{"formula": "ordered In0.4Ga0.6P0.8As0.2", "sg": "No. 44", "xc": "r²SCAN", "electron band mass [m_e]": 0.10}